FeB, (001) film, about 7 Å thick by GGA-PBE -> magnetization M 0.7 μB per atom